DFT results

Within DFT-HSE06, YScRhPt [P4mm, #99] (remark: doubtful: it includes the strain energy of another functional's geometry) is found to have a heat of formation of -1.21 eV/atom.

A neutral C vacancy (site 1 of 3) in Ti6Cr2C3N5 [P1] (32-atom cell) was studied in DFT (LDA), where its electronic density of states near the Fermi level (within about 0.4 eV) equals 0.438 states/eV per atom, its spin polarization near E$_F$ equals 4.25 %, its total spin magnetic moment of the cell equals 7.016 Bohr magnetons and its maximum site-projected spin moment equals 2.040 Bohr magnetons.